Simulation summary

dehydrated a-SiO2 surface carrying free OH groups (1.4 per nm²) alongside strained, exposed Si atoms, C atom (in C6H10; bonded to 2 C, and to Si of the surface) of reacted 3-hexyne (inserted into a surface Si-O bond), 0.69 nm⁻² coverage
functional: PBEsol ΔSCF on r2SCAN+rVV10 geometries
remark: not checked against measurements; one small patch, and a learned potential made the glass; the surface is metastable, as it has a lower form; other products may be lower
core-level C 1s binding-energy shift (relative to C bonded to 2 C in gaseous hexyne): -0.47 eV

amorphous Al2O3 with 7.2 F atoms/nm², C atom (bonded to 3 H and N; one of 2 alike) of intact adsorbed HNMe2, 0.90 nm⁻² coverage
functional: HSE06 ΔSCF on r2SCAN+rVV10 geometries
remark: not checked against measurements; one small patch, and a learned potential made the glass; the surface is metastable, as it has a lower form
core-level C 1s binding-energy shift (relative to C bonded to 3 H and N in gaseous HNMe2): 1.09 eV

bare RuAl(110) surface, C atom (bonded to 3 H and Si; one of 2 alike) of intact adsorbed SiMe2(NMe2)2, 1.00 nm⁻² coverage
functional: RPBE ΔSCF on r2SCAN+rVV10 geometries
remark: not checked against measurements; the hole is probably overscreened in this small cell
C 1s core-level shift (CLS) referenced to C with 3 H and one Si as neighbors in the free SiMe2(NMe2)2 molecule, with the adsorbate-free substrate's work function added: -0.44 eV

clean m-HfO2(-111), C atom (bonded to 3 H and Ga; C-Ga 1.99 Å) of intact adsorbed GaMe3, 0.76 nm⁻² coverage
functional: r2SCAN ΔSCF on r2SCAN+rVV10 geometries
remark: not checked against measurements
chemical shift ΔEb of the C 1s core level relative to C with 3 H and one Ga as bonded neighbours in an isolated Ga(CH3)3 molecule: -1.01 eV
initial-state part of the C 1s shift (relative to C bonded to 3 H and Ga in gaseous GaMe3): 0.26 eV
final-state (screening) part of the C 1s shift (relative to C bonded to 3 H and Ga in gaseous GaMe3): -1.27 eV

clean (111) surface of copper, C atom (bonded to 2 H and 2 C; one of 2 alike) of intact adsorbed BuNH2, 1.14 nm⁻² coverage
functional: RPBE ΔSCF on r2SCAN+rVV10 geometries
remark: not checked against measurements; the hole is probably overscreened in this small cell
core-level C 1s binding-energy shift (relative to C bonded to 2 H and 2 C in gaseous BuNH2, 1.52 and 1.52 Å from its heavy neighbours, after adding the adsorbate-free surface's work function): -0.76 eV

Mo(110) with one threefold-site O atom per two top-layer Mo atoms (2×1 periodicity), C atom (in C8H8O2Ru; bonded to 2 H and 2 C; one of 2 alike) of reacted tricarbonyl(1,3-cyclohexadiene)ruthenium (split into C8H8O2Ru (on Mo and O) and CO (on Mo)), 0.89 nm⁻² coverage
functional: PBEsol ΔSCF on r2SCAN+rVV10 geometries
remark: not checked against measurements; other products may be lower
core-level C 1s binding-energy shift (relative to C bonded to 2 H and 2 C in gaseous Ru(chd)(CO)3, after adding the adsorbate-free surface's work function): -1.13 eV

NH2/NH-terminated β-Si3N4(0001) with 6.0 NH2 nm⁻² and 6.0 NH nm⁻², C atom (in C4H10Al; bonded to 3 H and C; one of 2 alike) of the adsorbed product of the step N-H* + AlEt3 → N-AlEt2* + C2H6, 0.67 nm⁻² coverage
functional: r2SCAN ΔSCF on r2SCAN+rVV10 geometries
remark: not checked against measurements; the product may have lower forms
carbon 1s core-electron binding energy shift (ΔCEBE) relative to the C site bonded to 3 H and one C in gaseous Al(C2H5)3: -1.77 eV
initial-state part of the C 1s shift (relative to C bonded to 3 H and C in gaseous AlEt3): -0.62 eV
final-state (screening) part of the C 1s shift (relative to C bonded to 3 H and C in gaseous AlEt3): -1.15 eV

bare Si(100) slab with p(2×2) dimer buckling, C atom (in C3H9Si; bonded to 3 H and Si; one of 3 alike) of reacted SiMe3(OH) (split into C3H9Si (on Si) and OH (on Si)), 0.85 nm⁻² coverage
functional: r2SCAN ΔSCF on r2SCAN+rVV10 geometries
remark: not checked against measurements; other products may be lower
core-level C 1s binding-energy shift (relative to C bonded to 3 H and Si in gaseous SiMe3(OH)): -0.77 eV
initial-state part of the C 1s shift (relative to C bonded to 3 H and Si in gaseous SiMe3(OH)): 0.85 eV
final-state (screening) part of the C 1s shift (relative to C bonded to 3 H and Si in gaseous SiMe3(OH)): -1.62 eV

clean (111) surface of iridium, C atom (bonded to 3 H and Si; one of 2 alike) of intact adsorbed SiMe2(NMe2)2, 0.98 nm⁻² coverage
functional: RPBE ΔSCF on r2SCAN+rVV10 geometries
remark: not checked against measurements; the hole is probably overscreened in this small cell
C 1s core-level shift (CLS) referenced to C with 3 H and one Si as neighbors in the free SiMe2(NMe2)2 molecule, with the adsorbate-free substrate's work function added: 0.18 eV

hydroxylated monoclinic ZrO2 (-111) facet with 4.5 μ-OH groups per nm², C atom (in C3H5O2; bonded to 2 H and 2 C) of reacted EtCOOH (split into C3H5O2 (on Zr) and H (on O)), 0.75 nm⁻² coverage
functional: HSE06 ΔSCF on r2SCAN+rVV10 geometries
remark: not checked against measurements; other products may be lower
core-level C 1s binding-energy shift (relative to C bonded to 2 H and 2 C in gaseous EtCOOH): -1.56 eV

clean (0001) surface of ruthenium, C atom (bonded to 3 H and Al, and to Ru of the surface; one of 2 alike) of intact adsorbed AlHMe2, 0.99 nm⁻² coverage
functional: RPBE ΔSCF on r2SCAN+rVV10 geometries
remark: not checked against measurements; at best metastable, as a reacted form is lower
core-level C 1s binding-energy shift (relative to C bonded to 3 H and Al in gaseous AlHMe2, after adding the adsorbate-free surface's work function): -1.39 eV